DFT results

Ti3Nb2C4 (space group C2/m), (001)-oriented surface, 19.6 Å thin film by HISS (remark: doubtful: it includes the strain energy of another functional's geometry) -> surface energy per unit area 2.70 J/m²
CsFeMo2O8 (space group P-3) by HSE (remark: not the ground state) -> calculated width of the largest electronic gap close to EF 3.626 eV, calculated energy of the lowest unoccupied state relative to the highest occupied state 3.626 eV, maximum spin magnetic moment on a single atom 4.213 μB
SrCa2Au3 (space group P4/mmm), (110)-oriented surface, 12.9 Å thin film by r²SCAN+SOC (remark: doubtful: it includes the strain energy of another functional's geometry) -> surface energy per unit area 0.67 J/m²
TaO (space group Pm-3m), (110) surface, 9.9 Å film by r²SCAN -> ⟨dNN⟩ 2.016 Å, height difference between the highest and lowest nuclei in the film 8.550 Å, shortest interatomic distance 1.937 Å
Sc3URe8 (space group P3m1) by MACE-MPA-0 (machine-learned potential) (remark: doubtful: the cell and its end members may not have kept one structure) -> ΔH_mix relative to URe2 (P63/mmc) and ScRe2 (P63/mmc) 44.00 meV per atom
PdTl2Br2Cl4 (space group I4/mmm) by GGA-PBEsol -> unit cell dimension a 6.927 Å, unit cell dimension c 9.816 Å
BaSrTl2I6 (space group R3) by PET-OMat-S (machine-learned potential) -> E_form -1.44 eV per atom
Y2OBr2, neutral O monovacancy in a sheet, supercell size: 20 atoms by r²SCAN+D3(BJ)-ATM (remark: doubtful) -> WF 4.34 eV
SnGe2SiO8 (space group Cmmm), neutral Ge monovacancy, relative to the pure elements, supercell of 24 atoms by r²SCAN -> defect formation enthalpy ΔHf 11.57 eV
AcAt3 (space group P6_3/m), (0001)-oriented surface, 12.3 Å thin film by sX-LDA -> calculated E_gap 2.97 eV
TaRu2RhAl2 (space group P4mm), neutral Ru vacancy (site 3 of 4), 48-atom cell by r²SCAN -> average displacement of first-nearest-neighbor atoms away from the defect site 0.010 Å, maximum displacement of a host atom from its unrelaxed position 0.082 Å
Ti4Mo3 (space group C2/m), (001) surface, 10.4 Å film by r²SCAN+SOC (remark: doubtful: it includes the strain energy of another functional's geometry) -> surface energy per unit area 2.54 J/m²
H2FePO5 (space group C2/c), Mn-on-Fe substitution, site fraction 1/4 by optPBE-vdW (remark: not the ground state) -> net spin magnetic moment per cell 19 μB, maximum spin magnetic moment on a single atom 4.047 μB
YNiAl2 (space group Cmcm) by r²SCAN -> E_form -0.69 eV per atom
TaPd6Te (space group P4/mmm), neutral Pd monovacancy (next to 8 Pd and 4 Te), relative to the pure elements, supercell of 32 atoms by SevenNet-l3i5 (machine-learned potential) -> defect formation enthalpy ΔHf 0.62 eV
TiSn2PtSe8 (space group P2/m) by BEEF-vdW -> DOS near EF (about ±0.4 eV) 0.311 states/eV per atom